Simulation summary

At the AFQMC on cohesion (against r2SCAN) level, SrCu₂GeS₄ (space group I4̄2m) shows an AFQMC correction to E_coh of 0.00 eV per atom.
According to the relaxation of a second structure type (r2SCAN), ZrRhBi (space group F4̄3m) has a DFT-calculated bandgap Eg of the ZrBeSi-type polymorph of 0.00 eV.